Computed values

Within r2SCAN meta-GGA, orthorhombic K₂ZnCH₆ (No. 62) is found to have a net spin moment of 0.00 Bohr magnetons per atom.

trigonal SbSeI (No. 156) was studied in r2SCAN+rVV10, where its εs equals 41.5.